{"compound": "tetragonal intermetallic Mg₃Ag₁₂Ga", "space_group": "P4/mmm, No. 123", "method": "r2SCAN meta-GGA", "NN Ag–Ag separation [Å]": 2.87, "shortest Ag–Ga distance [Å]": 2.87, "shortest Mg–Ag distance [Å]": 2.91}
{"compound": "YAgSn2Se4", "space_group": "P2/m", "method": "r2SCAN+rVV10", "shortest Y–Se distance [Å]": 2.87, "shortest Ag–Se distance [Å]": 2.89, "shortest Sn–Se distance [Å]": 2.97}
{"compound": "MnCo3Al4", "space_group": "P4/mmm", "method": "r2SCAN meta-GGA", "shortest Co–Al distance [Å]": 2.44, "shortest Mn–Al distance [Å]": 2.60}
{"compound": "hexagonal Rh₆SrGeSb₃", "space_group": "P-6m2, No. 187", "method": "r2SCAN meta-GGA", "shortest Rh–Ge distance [Å]": 2.55, "shortest Rh–Sb distance [Å]": 2.61, "shortest Sr–Sb distance [Å]": 3.19}
{"compound": "henmilite Ca₂CuB₂O₁₂H₁₂", "space_group": "P-1, No. 2", "method": "r2SCAN meta-GGA", "shortest H–O distance [Å]": 0.96, "shortest B–O distance [Å]": 1.46, "shortest Cu–O distance [Å]": 1.94, "shortest Ca–O distance [Å]": 2.38}
{"compound": "rhombohedral LiAuBr₂ (lithium gold bromide)", "space_group": "R-3m, No. 166", "method": "r2SCAN+rVV10", "shortest Au–Br distance [Å]": 2.41, "shortest Li–Br distance [Å]": 2.66}
{"compound": "triclinic C₁₂H₁₉BO₄", "space_group": "P-1, No. 2", "method": "r2SCAN+rVV10", "shortest H–O distance [Å]": 0.97, "shortest C–H distance [Å]": 1.08, "shortest C–O distance [Å]": 1.35, "shortest B–O distance [Å]": 1.36, "NN C–C separation [Å]": 1.38}
{"compound": "rhombohedral NaAgMn₂Cl₆ (sodium silver manganese chloride)", "space_group": "R3, No. 146", "method": "r2SCAN+U", "shortest Mn–Cl distance [Å]": 2.51, "shortest Ag–Cl distance [Å]": 2.64, "shortest Na–Cl distance [Å]": 2.71}
{"compound": "orthorhombic intermetallic Ca₆MgGa₅", "space_group": "Cmmm, No. 65", "method": "r2SCAN meta-GGA", "shortest Ca–Ga distance [Å]": 3.10, "shortest Ca–Mg distance [Å]": 3.25}
{"compound": "RaAl2O4", "space_group": "P6322", "method": "r2SCAN meta-GGA", "shortest Al–O distance [Å]": 1.75, "shortest Ra–O distance [Å]": 2.96}
{"compound": "TiFe14Ge", "space_group": "Cmmm", "method": "r2SCAN meta-GGA", "NN Fe–Fe separation [Å]": 2.45, "shortest Fe–Ge distance [Å]": 2.50, "shortest Ti–Fe distance [Å]": 2.50}
{"compound": "tetragonal intermetallic La₂NiZn₃Ga₄", "space_group": "P-4m2, No. 115", "method": "r2SCAN meta-GGA", "shortest Ni–Ga distance [Å]": 2.47, "shortest Zn–Ga distance [Å]": 2.47, "shortest La–Zn distance [Å]": 3.28}